Simulation summary

crystal; space group; functional; net spin moment [Bohr magnetons per atom]
Li4V3GaO8; #12; r²SCAN; 0.12